At the PBEsol+DMFT level, Mn5NiSn2N2 in No. 139 shows a max. long-lived d moment (PM state) of 3.091 Bohr magnetons and a highest instantaneous on-site magnetic moment of the d electrons of 3.363 Bohr magnetons.
According to PBEsol+DMFT, hexagonal vanadium diboride (shear strain of +1.5% between the [0001] and [1-100] directions) has a max. long-lived d moment (PM state) of 0.162 Bohr magnetons, a highest instantaneous on-site magnetic moment of the d electrons of 1.763 Bohr magnetons and an effective mass enhancement of 1.187.
At the PBEsol+DMFT level, Rh3In in No. 221 (in the Pt3In lattice) shows a max. long-lived d moment (PM state) of 0.143 Bohr magnetons, a highest instantaneous on-site magnetic moment of the d electrons of 1.263 Bohr magnetons and an effective mass enhancement of 1.257.
At the PBEsol+DMFT level, CuWS4 in P2/c shows a max. long-lived d moment (PM state) of 0.008 Bohr magnetons, a highest instantaneous on-site magnetic moment of the d electrons of 0.325 Bohr magnetons and an effective mass enhancement of 1.000.
At the PBEsol+DMFT level, TiS (titanium(II) sulfide) in No. 187 shows a max. long-lived d moment (PM state) of 0.050 Bohr magnetons, a highest instantaneous on-site magnetic moment of the d electrons of 1.580 Bohr magnetons and an effective mass enhancement of 1.193.
According to PBEsol+DMFT, RhPt3 in No. 47 has a max. long-lived d moment (PM state) of 0.267 Bohr magnetons, a highest instantaneous on-site magnetic moment of the d electrons of 1.310 Bohr magnetons and an effective mass enhancement of 1.110.
At the PBEsol+DMFT level, La2Co4Sb3As in No. 38 shows a max. long-lived d moment (PM state) of 0.508 Bohr magnetons, a highest instantaneous on-site magnetic moment of the d electrons of 1.422 Bohr magnetons and an effective mass enhancement of 1.862.
According to PBEsol+DMFT, MnRu2Sb in Fm-3m has a max. long-lived d moment (PM state) of 3.697 Bohr magnetons and a highest instantaneous on-site magnetic moment of the d electrons of 3.833 Bohr magnetons.
At the PBEsol+DMFT level, TiHfCN in Pmm2 shows a max. long-lived d moment (PM state) of 0.134 Bohr magnetons and a highest instantaneous on-site magnetic moment of the d electrons of 1.502 Bohr magnetons.
At the PBEsol+DMFT level, NiCuSn4 in No. 123 (shear strain of +3.6% between the [110] and [001] directions) shows a max. long-lived d moment (PM state) of 0.047 Bohr magnetons, a highest instantaneous on-site magnetic moment of the d electrons of 0.951 Bohr magnetons and an effective mass enhancement of 1.074.
At the PBEsol+DMFT level, PdAu2InSb in No. 156 shows a max. long-lived d moment (PM state) of 0.013 Bohr magnetons, a highest instantaneous on-site magnetic moment of the d electrons of 0.677 Bohr magnetons and an effective mass enhancement of 1.005.
At the PBEsol+DMFT level, Zr2VMn in No. 166 (in the Zr2VW lattice) shows a max. long-lived d moment (PM state) of 2.258 Bohr magnetons and a highest instantaneous on-site magnetic moment of the d electrons of 2.744 Bohr magnetons.
At the PBEsol+DMFT level, ReFeB2 in No. 38 shows a max. long-lived d moment (PM state) of 1.031 Bohr magnetons, a highest instantaneous on-site magnetic moment of the d electrons of 1.941 Bohr magnetons and an effective mass enhancement of 2.204.
According to PBEsol+DMFT, RhPt in No. 221 has a max. long-lived d moment (PM state) of 0.204 Bohr magnetons, a highest instantaneous on-site magnetic moment of the d electrons of 1.286 Bohr magnetons and an effective mass enhancement of 1.200.
According to PBEsol+DMFT, BaRh2Ge2 in No. 139 has a max. long-lived d moment (PM state) of 0.037 Bohr magnetons, a highest instantaneous on-site magnetic moment of the d electrons of 1.167 Bohr magnetons and an effective mass enhancement of 1.045.
At the PBEsol+DMFT level, Hf2Nb2CN in Cmmm (on the lattice of Hf2Zr2CN) shows a max. long-lived d moment (PM state) of 0.129 Bohr magnetons, a highest instantaneous on-site magnetic moment of the d electrons of 1.726 Bohr magnetons and an effective mass enhancement of 1.092.
At the PBEsol+DMFT level, Ta5NbTe6 in P-62m shows a max. long-lived d moment (PM state) of 0.206 Bohr magnetons, a highest instantaneous on-site magnetic moment of the d electrons of 1.808 Bohr magnetons and an effective mass enhancement of 1.033.
According to PBEsol+DMFT, TaNb2HfN4 in Pmm2 has a max. long-lived d moment (PM state) of 0.100 Bohr magnetons, a highest instantaneous on-site magnetic moment of the d electrons of 1.575 Bohr magnetons and an effective mass enhancement of 1.061.
According to PBEsol+DMFT, Mn2CdHgS3Se in Pm (remark: not the ground state) has a max. long-lived d moment (PM state) of 4.810 Bohr magnetons and a highest instantaneous on-site magnetic moment of the d electrons of 4.830 Bohr magnetons.
At the PBEsol+DMFT level, Nb5Sn in Cmmm shows a max. long-lived d moment (PM state) of 0.165 Bohr magnetons, a highest instantaneous on-site magnetic moment of the d electrons of 1.749 Bohr magnetons and an effective mass enhancement of 1.114.
At the PBEsol+DMFT level, Ni5Ge in No. 65 shows a max. long-lived d moment (PM state) of 0.173 Bohr magnetons, a highest instantaneous on-site magnetic moment of the d electrons of 1.021 Bohr magnetons and an effective mass enhancement of 1.753.
According to PBEsol+DMFT, HfTaWMo in Pm has a max. long-lived d moment (PM state) of 0.048 Bohr magnetons, a highest instantaneous on-site magnetic moment of the d electrons of 1.745 Bohr magnetons and an effective mass enhancement of 1.025.
At the PBEsol+DMFT level, Cu2NiCo in No. 123 shows a max. long-lived d moment (PM state) of 1.495 Bohr magnetons, a highest instantaneous on-site magnetic moment of the d electrons of 1.783 Bohr magnetons and an effective mass enhancement of 5.601.
At the PBEsol+DMFT level, LiNbO3-type magnesium metatitanate in No. 161 (uniaxial [0001] strain of -1.5%) shows a max. long-lived d moment (PM state) of 0.000 Bohr magnetons and a highest instantaneous on-site magnetic moment of the d electrons of 1.168 Bohr magnetons.